Calculated properties

Within PBEsol, BeHg2Te3 [Cmc21, #36] is found to have a conduction-band effective mass of 0.05 m0.
Within HSE06, the K2UO4 (001) surface [I4/mmm, #139] (13.2 Å thick) is found to have a calculated VBM–CBM gap of 4.00 eV.
Within PBEsol, Y8ON3 [C222, #21] is found to have a mean atomic volume of 19.9 Å3/atom.
A neutral O interstitial in Hf3CrAl2C2 [P3m1] (32-atom cell, from the pure elements) was studied in r2SCAN+rVV10, where its formation enthalpy equals -4.49 eV.
Within vdW-DF3-opt1, MgZrIrAl [F-43m, #216] is found to have a conduction-band effective mass of 1.16 m0.
Within TPSS, substitutional fluorine on the nitrogen site in TaNbCN [P3m1, #156] (25% F-doped) is found to have a DOS within ~0.4 eV of EF of 0.397 states/eV per atom.
Within PBEsol, the neutral strontium self-interstitial in Sr3MgAg8 [Cm, #8] (36-atom host supercell, chemical potentials taken from the elemental phases) (remark: doubtful: a label or description may not fit the structure that was computed) is found to have a formation enthalpy of 1.35 eV.
the VCo3 (0001) surface [P63/mmc, #194] (18.0 Å thick) was studied in MEAM (force field), where its surface energy equals 2.12 J m⁻².
Within HSE06, the Al4P3As (11-20) surface [P3m1, #156] (5.8 Å thick) is found to have a surface energy of 0.90 J m⁻².
Within PBEsol+D3(BJ), Al5In2GaSb4As4 [P1, #1] (remark: doubtful: the gap is so narrow that the bands may be inverted) is found to have a directional harmonic mean hole mass ⟨1/mh*⟩⁻¹ of 0.239 m0.
A neutral vacant scandium site (next to 2 As, 1 Ge and 3 Te) in Sc4GeAsTe2 [P2/m, #10] (32-atom host supercell) was studied in r2SCAN+SOC, where its DOS within ~0.4 eV of EF equals 0.202 states/eV per atom.
Within LDA, a neutral Sb vacancy (4-fold site) in BaAgCuSb2 [P4/nmm] (30-atom cell) is found to have a DOS within ~0.4 eV of EF of 0.333 states/eV per atom.